Simulation summary

1. Ag2 As1 Sc1 Se4 (space group Imma): r2SCAN quadrupole coupling size (As) 14.3 MHz, highest NQR line (As) 8.02 MHz
2. F6 K1 Na1 Ti1 (space group P312): r2SCAN quadrupole coupling size (Na) 1.73 MHz, highest NQR line (Na) 0.863 MHz, field gradient Vzz (Ti) 0.59 ×10²¹ V/m², field gradient's asymmetry (Ti) 0.00, quadrupole coupling size (Ti) 3.51 MHz, highest NQR line (Ti) 0.753 MHz
3. Al2 Cu1 Hf6 (space group P-62m): r2SCAN quadrupole coupling size (Al) 11.5 MHz, highest NQR line (Al) 3.46 MHz
4. Bi1 N1 Rh1 Sr2 (space group P4/mmm): r2SCAN+rVV10 quadrupole coupling size (N) 2.81 MHz, highest NQR line (N) 2.11 MHz